Task: estimate the r2SCAN meta-GGA result for AgIrF$_5$ (C2/c) (300 K).
Answer: κ$_L$ ∥ a (within one 100 nm grain) 1.1 W m⁻¹ K⁻¹, phonon thermal conductivity in the b direction inside one 100 nm grain 0.39 W m⁻¹ K⁻¹ and lattice thermal conductivity along the c axis within a single 100 nm grain 0.83 W m⁻¹ K⁻¹

Task: estimate the r2SCAN meta-GGA result for Sr2ScTaO6 (P21/c).
Answer: u$_{rms}$(Ta) along a at 298 K 0.053 angstrom, b-axis RMS displacement of Ta at 298 K 0.053 angstrom, Ta c-axis RMS displacement at 298 K 0.054 angstrom, u$_{rms}$(O) along a at 298 K 0.086 angstrom, b-axis RMS displacement of O at 298 K 0.092 angstrom and O c-axis RMS displacement at 298 K 0.088 angstrom

Task: estimate the r2SCAN meta-GGA result for Ca$_3$ZnO$_4$ (Pmn2$_1$).
Answer: powder SHG coefficient 1.36 pm/V, max. d$_{SHG}$ (all polarizations parallel) 3.15 pm/V and nonlinear optical Miller delta δ$_M$ 0.103 pm/V

Task: estimate the r2SCAN meta-GGA result for LaYS3 (P21/m) (at 600 K).
Answer: κ$_{lat}$ (a axis) 0.75 W m⁻¹ K⁻¹, lattice contribution to the b-axis thermal conductivity 1.4 W m⁻¹ K⁻¹ and LTC along the c-axis 0.88 W m⁻¹ K⁻¹

Q: What does r2SCAN meta-GGA give for Zn$_2$PdO$_4$ (Imma) (300 K)?
A: The lattice component of thermal conductivity (κ$_l$) is 16 W m⁻¹ K⁻¹, the monoisotopic lattice thermal conductivity is 17 W m⁻¹ K⁻¹, the lattice thermal conductivity of a polycrystal with 100 nm grains is 7.5 W m⁻¹ K⁻¹, the lattice thermal diffusivity is 5.6 mm²/s, the C$_V$ per unit volume is 2.91 MJ/(m³ K) and the heat-capacity-weighted anharmonic phonon linewidth as a percentage of frequency is 1.5.

Task: estimate the r2SCAN+rVV10 result for BaSr$_2$CaTe$_4$ (P2/m) (remark: without LO-TO splitting).
Answer: highest phonon wavenumber at q = 0 (without LO–TO splitting) 170 cm⁻¹

Q: What does r2SCAN+rVV10 give for MgHg$_2$Te$_3$ (Cmc2$_1$) (300 K)?
A: The κ$_L$ ∥ a (within one 100 nm grain) is 0.28 W m⁻¹ K⁻¹, the phonon thermal conductivity in the b direction inside one 100 nm grain is 0.30 W m⁻¹ K⁻¹ and the lattice thermal conductivity along the c axis within a single 100 nm grain is 0.39 W m⁻¹ K⁻¹.

Q: What does r2SCAN meta-GGA give for spinel CuRh$_2$S$_4$ (Fd$\bar{3}$m)?
A: The pressure coefficient dω/dp of the highest optical phonon is 5.6 cm-1/GPa, the Grüneisen parameter of the highest-frequency mode is 1.71, the minimum mode Grüneisen parameter γ$_{min}$ (ω ≥ 50 cm-1) is 0.0 and the bulk modulus B is 120 GPa.

Q: What does r2SCAN and r2SCAN+rVV10 give for C4H7LiO2 (P21/c)?
A: The static k value is 3.0.

Q: What does HSE06 hybrid DFT give for Ba$_5$SeS$_4$ (Immm)?
A: The optical dielectric constant is 4.36, the refractive index is 2.09, the refractive index anisotropy (Δn) is 0.000, the below-gap reflectance is 0.124 and the high-frequency polarizability α$_∞$ is 42.0 Å³ per formula unit.

Q: What does r2SCAN with spin–orbit coupling give for holes in GeAsS (Pnna)?
A: The (S²σ/τ)_max at T = 300 K is 19 ×10¹⁰ W/(m K² s), the (S²σ/τ)_max at T = 600 K is 26 ×10¹⁰ W/(m K² s) and the (S²σ/τ)_max at T = 900 K is 29 ×10¹⁰ W/(m K² s).

Q: What does r2SCAN meta-GGA give for Y2Ti2O5S2 (I4/mmm) (at 600 K)?
A: The ω at 50% κ$_{ph}$ accumulation is 84 cm⁻¹ and the ω at 90% κ$_{ph}$ accumulation is 330 cm⁻¹.